Task: estimate the GGA-PBEsol result for magnesium hexafluorogermanate (MgGeF6) [P-31c, no. 163].
Answer: electron band mass 0.62 m_0